At the r2SCAN meta-GGA level, manganese nickel arsenide (Mn2NiAs) (space group No. 63) shows a net magnetic moment μ of 0.00 μB per atom. According to DFT (PBE), scandium nitride (ScN) (space group No. 63) has a net magnetic moment μ of 0.00 μB per atom. At the r2SCAN meta-GGA level, cesium copper molybdenum oxide (CsCuMo2O8) (space group No. 164) (remark: the magnetic order is undecided) shows a net magnetic moment μ of 0.17 μB per atom. At the HSE06 hybrid DFT level, lutetium bismuth fluoride (LuBiF6) (space group No. 149) shows a net magnetic moment μ of 0.00 μB per atom. At the HSE06+D3 level, F1 N1 O1 (space group No. 62) shows a net magnetic moment μ of 0.00 μB per atom. According to DFT (PBE), Sc2RuGa (space group Fm-3m) has a net magnetic moment μ of 0.00 μB per atom. According to r²SCAN+U, cesium cobalt fluoride (CsCoF4) (space group No. 123) has a net magnetic moment μ of 0.00 μB per atom. At the r2SCAN meta-GGA level, β-Bi2Ti4O11 shows a net magnetic moment μ of 0.00 μB per atom. According to r2SCAN meta-GGA, the Rh-Pb compound RhPb2 (space group No. 140) has a net magnetic moment μ of 0.00 μB per atom. At the r2SCAN meta-GGA level, Be2B2O5 (space group I-42m) shows a net magnetic moment μ of 0.00 μB per atom. According to r2SCAN meta-GGA, sodium copper sulfide (Na4Cu2S3) (space group No. 12) has a net magnetic moment μ of 0.00 μB per atom. According to r²SCAN+U, potassium nickel fluoride (K4Ni3F12) (space group No. 141) has a net magnetic moment μ of 0.00 μB per atom.